{"formula": "Ba2WAlO6", "sg": "No. 139", "case": "neutral Vac_Ba defect, 30-atom supercell, referenced to the pure elements", "xc": "HSE", "remark": "doubtful: it includes the strain energy of another functional's geometry", "energy of formation [eV]": 2.29}
{"formula": "vanadium dioxide (VO2)", "sg": "No. 12", "xc": "HSE", "net magnetic moment μ [μ_B/atom]": 0.33}
{"formula": "(100) Ag2CuSnTe4 surface", "sg": "No. 121", "case": "6.1 Å thin film", "xc": "BEEF-vdW", "DOS within ~0.2 eV of EF [states/eV per atom]": 0.608}
{"formula": "nickel carbide (Ni3C)", "sg": "No. 182", "case": "neutral C_Ni defect, 24-atom supercell, Ni-rich conditions", "xc": "AM05", "remark": "doubtful: it includes the strain energy of another functional's geometry", "energy of formation [eV]": 3.21}
{"formula": "Pd2AuIn2", "sg": "P4/mbm", "xc": "GGA-PBEsol", "computed band gap Eg [eV]": 0.00}
{"formula": "V6PdAl", "sg": "Pm-3", "case": "neutral V vacancy, 32-atom cell, from the pure elements", "xc": "HSE", "remark": "doubtful: it includes the strain energy of another functional's geometry", "energy of formation [eV]": 2.66}
{"formula": "Cd2SnSiP4", "sg": "No. 40", "xc": "r²SCAN", "atomic volume [Å³/atom]": 23.4}
{"formula": "AlB2P2As", "sg": "No. 36", "case": "neutral Vac_As defect, simulation box of 72 atoms", "xc": "r²SCAN", "maximum atomic displacement in the host lattice [Å]": 2.364}
{"formula": "TiCo3", "case": "(0001) slab, approximately 8 Å thick, with Ta on the outermost Ti sites", "xc": "GGA-PBEsol", "average nearest-neighbor distance [Å]": 2.456, "z_max − z_min of the atomic positions [Å]": 6.103, "nearest-neighbour distance from a substitution site to the rest of the slab [Å]": 2.455}
{"formula": "(100) Ga2Al3P5 surface", "sg": "No. 5", "case": "4.3 Å thin film", "xc": "PBEsol+D3(BJ)", "E_vac − E_CBM [eV]": 4.37}
{"formula": "HfTiGe2O8", "sg": "No. 44", "case": "neutral Vac_O defect (site 2 of 4), 24-atom supercell, referenced to the pure elements", "xc": "r²SCAN+D3(BJ)-ATM", "remark": "doubtful: it includes the strain energy of another functional's geometry", "energy of formation [eV]": 4.72}
{"formula": "HfCoNi4", "sg": "No. 216", "case": "neutral Vac_Hf defect, simulation box of 24 atoms", "xc": "HSE", "DOS within ~0.4 eV of EF [states/eV per atom]": 0.445, "electron spin polarization in an energy window around EF [%]": -48.97, "M_tot per cell [μ_B]": 14.49, "max. atomic spin moment ms [μ_B]": 2.391}
{"formula": "Ta5MoN6", "sg": "No. 157", "case": "As_N defect (next to 5 Ta), 1 out of 18", "xc": "GGA-PBEsol", "DOS within ~0.4 eV of EF [states/eV per atom]": 0.316}
{"formula": "In6Sn", "sg": "R-3", "case": "Cd substituting for Sn, 1 in 5", "xc": "GGA-PBEsol", "remark": "doubtful", "substitution energy E_sub [eV]": 0.07}
{"formula": "(010) Sr6GeN2 surface", "sg": "No. 12", "case": "5.3 Å thin film", "xc": "GGA-PBEsol", "E_vac − EF [eV]": 2.49}
{"formula": "Nb2MoTe6", "sg": "No. 12", "xc": "HSE06+D3(BJ)", "computed band gap Eg [eV]": 0.00}